DFT results

Sc5Hf3 (P-6m2), (10-10) surface by r2SCAN (remark: on the ScHf side of (10−10), next to Hf and Sc) → activation barrier Ea for dissociative adsorption of CH₄(g) calculated with the r2SCAN functional 0.24 eV, kinetic barrier to dissociation of surface-bound CH₄ with the r2SCAN meta-GGA 0.44 eV, transition-state energy ETS for dissociative adsorption of CH₄ (r²SCAN) 0.24 eV, r²SCAN co-adsorption energy of adjacent CH₄ fragments -1.44 eV
monoclinic Rh₂GaAs (rhodium gallium arsenide) (P2₁, #4), (10-1) facet by r2SCAN (remark: on (10−1), next to Rh) → activation barrier Ea for dissociative adsorption of CH₄(g) calculated with the r2SCAN functional 0.98 eV, transition-state energy ETS for dissociative adsorption of CH₄ (r²SCAN) 0.98 eV, r²SCAN co-adsorption energy of adjacent CH₄ fragments 0.70 eV
orthorhombic Sr₂₀Ge₁₁ (strontium germanide) (Amm2, #38), (101) facet by r2SCAN (remark: on the second side of (101), C next to Sr, H to Ge and Sr) → activation barrier Ea for dissociative adsorption of CH₄(g) calculated with the r2SCAN functional 0.74 eV, kinetic barrier to dissociation of surface-bound CH₄ with the r2SCAN meta-GGA 0.90 eV, transition-state energy ETS for dissociative adsorption of CH₄ (r²SCAN) 0.74 eV, r²SCAN co-adsorption energy of adjacent CH₄ fragments -0.17 eV